compound & symmetry & case & functional & result \\
\hline
ScVB4 & P6/mmm & (11-20) surface, 7.6 Å film & DFT (r2SCAN) & mean distance to the nearest neighbour 1.951 Å; distance between the film's outermost nuclei 6.471 Å; shortest distance between two atoms 1.703 Å \\
trigonal HgGaTeI & #156 & nanosheet, 2-layer slab & mBEEF & mean electron effective mass 0.14 electron masses \\